First-principles data

formula  case  method  remark  result
hydroxylated (101) surface of α-cristobalite SiO2, 4.9 OH nm⁻², all single silanols  reaction O-H* + SiMe3(NMe2) → O-SiMe2(NMe2)* + CH4 (first ligand exchange), 1.63 nm² simulation cell  transition-state theory on r2SCAN+rVV10  this method missed its lab check on barriers; a higher saddle may lie on the way  log10(k/s⁻¹) from the adsorbed state at 100 °C -15.0; log10(k/s⁻¹) from the adsorbed state at 200 °C -9.2; log10(k/s⁻¹) from the adsorbed state at 300 °C -5.4; log10(k/s⁻¹) from the adsorbed state at 400 °C -2.8
hydrogen-terminated Ge(001)-2×1 surface, in-plane strain −1.5% (positive = tensile)  reaction H* + H* → H2(g) (recombinative desorption; both atoms leave one Ge atom) with both atoms from the first of two neighbouring top atoms that aren't dimerised (GeH-H and GeH-H), 2.48 nm² simulation cell  transition-state theory on HSE06-D3(BJ)//r2SCAN+rVV10  r2SCAN+rVV10 missed its lab check on barriers  log10 of the rate constant in s⁻¹ at 300 °C -0.9; log10 of the rate constant in s⁻¹ at 400 °C 1.3; log10 of the rate constant in s⁻¹ at 500 °C 2.9
bare amorphous HfO2 surface  ligand transfer O* + TiF4 → O-TiF3* + F*, which hands F to a top Hf atom (originally bonded to 5 O), in-plane supercell area: 1.19 nm2  transition-state theory on RPBE//r2SCAN+rVV10  not checked against measurements; a higher saddle may lie on the way; a ligand has nearly transferred in the adsorbed state; one patch of a glass that a learned potential made  log10(k/s⁻¹) from the adsorbed state at 150 °C 2.8; log10(k/s⁻¹) from the adsorbed state at 250 °C 4.7; log10(k/s⁻¹) from the adsorbed state at 350 °C 6.0
H-terminated Si(110) (except at the reaction site)  reaction Si2H5* + H* → SiH2* + SiH4(g) (elimination from an adsorbed fragment; the group's SiH3 leaves with the other site's H, and its Si atom bonds to that site) at two bonded surface atoms (Si-Si2H5 and Si-H), computational cell spanning 1.25 nm^2  transition-state theory on HSE06-D3(BJ)//r2SCAN+rVV10 with a ωB97M-V cluster correction  not checked against measurements; a lower path may exist  log₁₀(k/s⁻¹) for barrier crossing at 400 °C -8.9; log₁₀(k/s⁻¹) for barrier crossing at 600 °C -3.9; log₁₀(k/s⁻¹) for barrier crossing at 800 °C -0.7; log₁₀(k/s⁻¹) for barrier crossing at 1000 °C 1.5
clean InN(10-10)  reaction Ge (adatom) + In (top layer) → Ge (top layer) + In (adatom) (an adatom's exchange into the top layer), 1.61 nm² cell  transition-state theory on HSE06-D3(BJ)//r2SCAN+rVV10  not checked against measurements  log10 of the rate constant in s⁻¹ at 400 °C 6.3; log10 of the rate constant in s⁻¹ at 550 °C 7.4; log10 of the rate constant in s⁻¹ at 700 °C 8.1
clean Si(001)-2×1 with −3.0% in-plane biaxial strain  reaction S (adatom) + Si (top layer) → S (top layer) + Si (adatom) (an adatom's exchange into the top layer), 2.22 nm² simulation cell  transition-state theory on RPBE//r2SCAN+rVV10  not checked against measurements  log10 of the rate constant in s⁻¹ at 400 °C 2.1; log10 of the rate constant in s⁻¹ at 600 °C 4.6; log10 of the rate constant in s⁻¹ at 800 °C 6.2; log10 of the rate constant in s⁻¹ at 1000 °C 7.2
β-Si3N4(0001) at surface densities of 6.0 F nm⁻² and 6.0 NH nm⁻²  etch step (*N)2SiF2 + HF(g) → (*N)SiF3 + *NH (HF breaking the Si-N back bond; once the site has reacted with 1 HF; the site also has a dative bond to *NH2), lateral cell size: 1.50 nm²  transition-state theory on r2SCAN+rVV10  this method missed its lab check on barriers; a lower adsorbed state, with the proton already passed, may exist  log10(k/s⁻¹) for barrier crossing from the adsorbed state at 25 °C -3.0; log10(k/s⁻¹) for barrier crossing from the adsorbed state at 250 °C 3.4; log10(k/s⁻¹) for barrier crossing from the adsorbed state at 600 °C 6.7
otherwise bare Si(001)-2×1 with a single-atomic-layer Ge termination  reaction SiH2* → SiH* + H* (decomposition of an adsorbed fragment; the group's H moves to a surface Ge atom that is two bonds from its site) bridging the two atoms of one dimer (Ge and Ge), 2.36 nm² simulation cell  transition-state theory on rev-vdW-DF2//r2SCAN+rVV10  r2SCAN+rVV10 missed its lab check on barriers; the path was followed in a higher electronic state  log10 of the rate constant in s⁻¹ at 400 °C 3.8; log10 of the rate constant in s⁻¹ at 600 °C 5.9; log10 of the rate constant in s⁻¹ at 800 °C 7.2; log10 of the rate constant in s⁻¹ at 1000 °C 8.1
amorphous Ta2O5 with 4.7 OH/nm²  reaction O-H* + AlEt3 → O-AlEt2* + C2H6 (first ligand exchange), 1.27 nm² simulation cell  transition-state theory on r2SCAN+rVV10  this method missed its lab check on barriers; one patch of a glass that a learned potential made  log10(k/s⁻¹) from the adsorbed state at 100 °C 8.8; log10(k/s⁻¹) from the adsorbed state at 200 °C 9.4; log10(k/s⁻¹) from the adsorbed state at 300 °C 9.7; log10(k/s⁻¹) from the adsorbed state at 400 °C 10.0
unpassivated Rh(111) surface  reaction C5H5* → C5H4* + H* (ligand's decomposition on a metal; following CpH → C5H5* + H), 0.99 nm² simulation cell  transition-state theory on rev-vdW-DF2//r2SCAN+rVV10  its electronic state is in doubt; r2SCAN+rVV10's magnetism here may be an artefact  log10 of the rate constant in s⁻¹ at 100 °C -0.1; log10 of the rate constant in s⁻¹ at 200 °C 2.7; log10 of the rate constant in s⁻¹ at 300 °C 4.6; log10 of the rate constant in s⁻¹ at 400 °C 5.9
Si(001)-2×1 surface with a single subsurface P atom beneath the reactive site, otherwise clean  reaction SiH3* → SiH2* + H* (decomposition of an adsorbed fragment; the group's H moves to a surface Si atom that is three or more bonds from its site, and its Si atom bonds to a surface Si atom that is two bonds from its site) at the two atoms of one dimer (Si-SiH3 and Si-H), 2.36 nm² simulation cell  transition-state theory on r2SCAN+rVV10  this method missed its lab check on barriers; a bare dimer is flat rather than buckled in some state; a lower path may exist; its electronic state is in doubt  log10 of the rate constant in s⁻¹ at 400 °C 6.8; log10 of the rate constant in s⁻¹ at 600 °C 8.2; log10 of the rate constant in s⁻¹ at 800 °C 9.0; log10 of the rate constant in s⁻¹ at 1000 °C 9.6
(10-10) face of AlN with one F adsorbed on each topmost Al site and one H on each topmost N site  etch step *AlF + *NH + HF(g) + H2O(g) → *AlF-F + *NH-H + H2O(g) (HF splitting its H-F bond over AlF and NH, with H2O as the proton's relay), lateral cell size: 0.93 nm²  transition-state theory on RPBE//r2SCAN+rVV10  not checked against measurements; the products lie above the transition state  log10(k/s⁻¹) for barrier crossing from the adsorbed state at 25 °C -20.8; log10(k/s⁻¹) for barrier crossing from the adsorbed state at 250 °C -7.1; log10(k/s⁻¹) for barrier crossing from the adsorbed state at 600 °C 0.1
Ag(111) with 0.9 Br/nm² on the terrace  etch step *Ag + *Br → AgBr(g) (the Ag is an adatom, and takes Br from the terrace), in-plane supercell area: 1.15 nm2  transition-state theory on RPBE//r2SCAN+rVV10  not checked against measurements; the products lie above the transition state; the saddle may be that of another motion  log10 of the rate constant for crossing the barrier (in s⁻¹) at 25 °C 11.5; log10 of the rate constant for crossing the barrier (in s⁻¹) at 250 °C 11.8; log10 of the rate constant for crossing the barrier (in s⁻¹) at 600 °C 12.0
hydroxylated alpha-Al2O3 (0001) surface with 15.3 bridging OH groups per square nanometre  reaction O-AlMe(OiPr)* → O-AlMe(OH)* + MeCH=CH2 (alkene elimination; following O-H* + AlMe2(OiPr) → O-AlMe(OiPr)* + CH4; the grafted Al is bonded to one O and one OH of the surface), 1.37 nm² simulation cell  transition-state theory on ωB97M-V//r2SCAN+rVV10  not checked against measurements  log10 of the rate constant in s⁻¹ at 100 °C -16.1; log10 of the rate constant in s⁻¹ at 200 °C -10.0; log10 of the rate constant in s⁻¹ at 300 °C -6.0; log10 of the rate constant in s⁻¹ at 400 °C -3.2
otherwise H-covered InN(0001)-2×2 with N adatoms  reaction NH2* + H* → NH3(g) (recombinative desorption) at an adatom and the nearest rest atom (N-H and In-NH2), 1.30 nm² cell  transition-state theory on rev-vdW-DF2//r2SCAN+rVV10  r2SCAN+rVV10 missed its lab check on barriers; the products lie above the transition state  log10 of the rate constant in s⁻¹ at 400 °C 1.1; log10 of the rate constant in s⁻¹ at 550 °C 3.3; log10 of the rate constant in s⁻¹ at 700 °C 4.8
W(110) with 8.0 F per nm² on its terrace  etch step *WF5 + *F → WF6(g) (the W is an adatom, and takes F from the terrace), 1.13 nm² cell  transition-state theory on rev-vdW-DF2//r2SCAN+rVV10  not checked against measurements; a higher saddle may lie on the way; the products lie above the transition state  log10 of the rate constant for crossing the barrier (in s⁻¹) at 25 °C -13.8; log10 of the rate constant for crossing the barrier (in s⁻¹) at 250 °C -2.6; log10 of the rate constant for crossing the barrier (in s⁻¹) at 600 °C 3.4